First-principles data

[r2SCAN] SrTi4O8 (space group C2/m, monoclinic): Curie Weiss temperature = 184 K
[r2SCAN] Sr2MgPtO6 (space group Fm-3m, cubic) (remark: With all its spins parallel, the crystal lies 15 meV per spin above this order in r2SCAN, which is far more than in the model. So its spins don't follow the model, and none of these values can be relied on): Curie Weiss temperature = 40 K
[r2SCAN] CrCoNi2 (space group I-4m2, tetragonal): Curie Weiss temperature = -818 K
[r²SCAN+U] C15 EuAl2: Curie Weiss temperature = 33 K; vs experiment: Curie-Weiss temperature 0 K (C15)
[r2SCAN] Ti2Mn3Si (space group P63/mmc, hexagonal): Curie Weiss temperature = -412 K
[r2SCAN] Sc2MnCuC (space group P4/mmm) (remark: With all its spins parallel, the crystal lies 229 meV per spin above this order in r2SCAN, which is far more than in the model. So its spins don't follow the model, and none of these values can be relied on): Curie Weiss temperature = 703 K
[r2SCAN] Mo2CrGa (space group Ama2, orthorhombic): Curie Weiss temperature = 128 K, magnon bandwidth = 211 meV, fastest magnon speed = 55 km/s, slowest magnon speed = 25 km/s
[r2SCAN] SrMnAl9 (space group P63/mmc) (remark: With all its spins parallel, the crystal lies 38 meV per spin above this order in r2SCAN, which is far more than in the model. So its spins don't follow the model, and none of these values can be relied on): Curie Weiss temperature = 99 K
[r2SCAN] CsCoRhSe3 (space group P21/m, monoclinic) (remark: With all its spins parallel, the crystal lies 69 meV per spin above this order in r2SCAN+rVV10, which is far more than in the model. So its spins don't follow the model, and none of these values can be relied on): Curie Weiss temperature = -64 K
[r2SCAN] ScCoRh2C (space group P4/mmm, tetragonal): Curie Weiss temperature = 67 K
[r2SCAN] CrZn5 (space group Cmmm, orthorhombic): Curie Weiss temperature = 133 K
[r2SCAN] Ba4ZnIr3O12 (space group R-3m): Curie Weiss temperature = -116 K
[r2SCAN] LaCu3O4 (space group Pm-3n, cubic): Curie Weiss temperature = 24 K
[r2SCAN] HfCoPtZn (space group F-43m, cubic): Curie Weiss temperature = 320 K
[r2SCAN] V2IrPd (space group P4/mmm) (remark: The state that began with all its spins parallel has lost its moments, and lies 7.5 meV per spin above this order in r2SCAN, which is far less than parallel spins do in the model. So its spins don't follow the model, and none of these values can be relied on): Curie Weiss temperature = -282 K
[r2SCAN] CuMnSbO6 (space group P42nm, tetragonal): Curie Weiss temperature = -65 K
[r2SCAN] YFeSi3 (space group Cmmm, orthorhombic) (remark: With all its spins parallel, the crystal lies 9.0 meV per spin above this order in r2SCAN, which is far less than in the model. So its spins don't follow the model, and none of these values can be relied on): Curie Weiss temperature = -14 K
[r2SCAN] VMnAl (space group P3m1, trigonal): Curie Weiss temperature = -2050 K, fastest magnon speed = 91 km/s, slowest magnon speed = 65 km/s
[r2SCAN] Zr4Co3Ni (space group Pmm2, orthorhombic): Curie Weiss temperature = 93 K
[r2SCAN] MgNbMn4 (space group F-43m, cubic): Curie Weiss temperature = -1420 K
[r2SCAN] NbCoRh2 (space group P4/mmm) (remark: With all its spins parallel, the crystal lies 2.7 meV per spin above this order in r2SCAN, which is far more than in the model. So its spins don't follow the model, and none of these values can be relied on): Curie Weiss temperature = 328 K
[r2SCAN] CoCuZnGa (space group P4mm, tetragonal) (remark: With all its spins parallel, the crystal lies 20 meV per spin above this order in r2SCAN, which is far less than in the model. So its spins don't follow the model, and none of these values can be relied on): Curie Weiss temperature = -137 K
[r2SCAN] Sr2Fe2Si2C (space group C2/m, monoclinic) (remark: The state that began with all its spins parallel has lost its moments, and lies 31 meV per spin above this order in r2SCAN, which is far less than parallel spins do in the model. So its spins don't follow the model, and none of these values can be relied on): Curie Weiss temperature = -469 K
[r2SCAN] Zr2MnRh (space group P4/mmm, tetragonal): Curie Weiss temperature = 995 K
[r2SCAN] Ti3SnH (space group Pm-3m, cubic): Curie Weiss temperature = -4.4 K
[r²SCAN+U] EuZrSe3 (space group Pnma, orthorhombic): Curie Weiss temperature = 2.4 K
[r2SCAN] Ag2MnBr5 (space group Cm, monoclinic): Curie Weiss temperature = 55 K
[r2SCAN] TiCuIn (space group P63/mmc, hexagonal): Curie Weiss temperature = 8.3 K
[r2SCAN] Chevrel-phase SrMo6S8: Curie Weiss temperature = 29 K
[r2SCAN] CaMnSn (space group P4/nmm, tetragonal): Curie Weiss temperature = -1390 K
[r2SCAN] BiNi2FeO6 (space group R3): Curie Weiss temperature = -201 K
[r2SCAN] Mn2Fe (space group Cmcm, orthorhombic): Curie Weiss temperature = -385 K